Compound & Space group & System & Functional & Result & measured \\
\hline
Cd8S4Se3Te & Pm & neutral Te-on-Cd antisite (site 3 of 8), 32-atom cell & DFT-PBE & average outward breathing displacement of the defect's nearest neighbours 0.132 Å; largest host-atom relaxation distance 0.307 Å & - \\
AlBiInSb & R3m, rhombohedral & (11$\bar{2}$0) surface plane, 6.9 Å slab & DFT-PBE & E$_{vac}$ − E$_{CBM}$ 4.44 eV & - \\
O$_5$TaV & P2$_1$/m, monoclinic & atomically thin sheet, 2L & DFT-PBE & ionization energy 8.65 eV & - \\
Ga$_2$InN$_7$Sc$_2$Y$_2$ & Imm2, orthorhombic & - & DFT-PBEsol & harmonic average of the effective mass of holes over crystal directions 0.450 m0; maximum zone-centre vibrational frequency of the computational cell 642.8 cm-1 & - \\
anti-K2NiF4-type Bi$_2$Ca$_4$O & - & (100) surface plane, 9.4 Å slab & DFT (LDA) & ionization energy 2.84 eV & - \\
ordered Si$_{0.5}$Ge$_{0.25}$Sn$_{0.25}$ & P3m1, trigonal & neutral Sn vacancy, calculated in a cell of 36 atoms & DFT-r2SCAN & D(E) averaged from about 0.4 eV below to about 0.4 eV above E$_F$ 0.176 states/eV per atom & - \\
C40 Si$_2$Ta & - & (0001) surface plane, 10.9 Å slab & DFT-PBE & work function φ 4.17 eV & Si2Ta (P6222): work function 4.71 eV (298 K) \\
AlB$_2$GaN$_4$ & P3m1, trigonal & (11$\bar{2}$0) surface plane, 7.2 Å slab & DFT-PBEsol & ionization energy 5.14 eV & - \\